{"compound": "NbBeB (niobium beryllium boride)", "space_group": "P-6m2, no. 187", "method": "GGA-PBE", "heat of formation [eV/atom]": -0.7}
{"compound": "ordered Sr0.5Ca0.5SnN2", "space_group": "R-3m, no. 166", "method": "r2SCAN+rVV10", "heat of formation [eV/atom]": -0.6}
{"compound": "MgCoNiGa intermetallic", "space_group": "F-43m, no. 216", "method": "r²SCAN", "heat of formation [eV/atom]": -0.2}
{"compound": "NiO(OH)", "space_group": "P-3m1, no. 164", "method": "r2SCAN+U", "heat of formation [eV/atom]": -1.0, "observed": "NiO(OH) (phase not stated): formation enthalpy -391.2 kJ/mol, or -1.014 eV/atom (298 K)"}
{"compound": "RbSrBi intermetallic", "space_group": "R-3m, no. 166", "method": "r²SCAN", "heat of formation [eV/atom]": -0.8}
{"compound": "Cr3V2O10 (chromium vanadium oxide)", "space_group": "P21/c, no. 14", "method": "r2SCAN+U", "heat of formation [eV/atom]": -2.3}
{"compound": "Co3Ni2Be4B (cobalt nickel beryllium boride)", "space_group": "P4/mmm, no. 123", "method": "r²SCAN", "heat of formation [eV/atom]": -0.3}
{"compound": "InSnGeTe", "space_group": "R-3m, no. 166", "method": "r2SCAN+rVV10", "heat of formation [eV/atom]": -0.2}
{"compound": "MnTi4N5 (manganese titanium nitride)", "space_group": "P4/nmm, no. 129", "method": "r²SCAN", "heat of formation [eV/atom]": -1.7}
{"compound": "LaCoNiB2 (lanthanum cobalt nickel boride)", "space_group": "I-4m2, no. 119", "method": "r²SCAN", "heat of formation [eV/atom]": -0.4}
{"compound": "Na4Be2O(BO3)2", "space_group": "C2", "method": "r²SCAN", "heat of formation [eV/atom]": -2.4}
{"compound": "Sr5I2O12", "space_group": "P1, no. 1", "system": "no spin", "method": "GGA-PBE", "heat of formation [eV/atom]": -1.8, "observed": "Sr5I2O12 (phase not stated): formation enthalpy -950.1 kcal/mol (298 K)"}
{"compound": "Fe3Ir intermetallic", "space_group": "Fm-3m, no. 225", "method": "r²SCAN", "heat of formation [eV/atom]": -0.2}
{"compound": "Cu7TlSn", "space_group": "P4/nmm", "method": "r²SCAN", "heat of formation [eV/atom]": 0.0}
{"compound": "OsReCl6 (osmium rhenium chloride)", "space_group": "P-31m, no. 162", "method": "r²SCAN", "heat of formation [eV/atom]": -0.6}
{"compound": "Fe12NiN4", "space_group": "Im-3", "method": "r²SCAN", "heat of formation [eV/atom]": 0.0}
{"compound": "delafossite AgCrO2", "space_group": "R-3m", "method": "r2SCAN+U", "heat of formation [eV/atom]": -1.7}
{"compound": "MoNi", "space_group": "Pmma", "method": "r²SCAN", "heat of formation [eV/atom]": 0.0}
{"compound": "Li5MgSnBi intermetallic", "space_group": "R3m, no. 160", "method": "HSE", "heat of formation [eV/atom]": -0.5}
{"compound": "Cs3OBr", "space_group": "P63/mmc, no. 194", "method": "r2SCAN+rVV10", "heat of formation [eV/atom]": -1.6}
{"compound": "BaSbCl", "space_group": "P21/m", "system": "no spin", "method": "HSEsol", "heat of formation [eV/atom]": -1.9}
{"compound": "Sb2O3", "space_group": "R-3m, no. 166", "method": "GGA-PBE", "heat of formation [eV/atom]": -1.3, "observed": "Sb2O3 (phase not stated): formation enthalpy -708.8 kJ/mol (298 K)"}
{"compound": "β-Mg2P2O7", "method": "GGA-PBE", "heat of formation [eV/atom]": -2.5}
{"compound": "Sc2FeAl intermetallic", "space_group": "Fm-3m, no. 225", "method": "r²SCAN", "heat of formation [eV/atom]": -0.2}
{"compound": "LaMn2GeSi", "space_group": "I4mm, no. 107", "method": "r²SCAN", "heat of formation [eV/atom]": -0.6}
{"compound": "Ca2Al3As3S2", "space_group": "Pmn21, no. 31", "method": "r²SCAN", "heat of formation [eV/atom]": -1.3}
{"compound": "KBaPb6 intermetallic", "space_group": "P-6m2, no. 187", "method": "r2SCAN+rVV10", "heat of formation [eV/atom]": -0.3}
{"compound": "RbScSe2 (rubidium scandium selenide)", "space_group": "R-3m, no. 166", "method": "HSEsol", "heat of formation [eV/atom]": -1.8}
{"compound": "Pt3Te2Se4", "space_group": "P3m1, no. 156", "method": "optB86b-vdW", "heat of formation [eV/atom]": -0.4}
{"compound": "Y2ScB4N", "space_group": "P63/mmc, no. 194", "method": "r²SCAN", "heat of formation [eV/atom]": -1.0}
{"compound": "NbFe4Al5 intermetallic", "space_group": "C2/m, no. 12", "method": "GGA-PBEsol", "heat of formation [eV/atom]": -0.4}
{"compound": "BaThS6 (barium thorium sulfide)", "space_group": "Pm-3, no. 200", "method": "HSE", "heat of formation [eV/atom]": -1.4}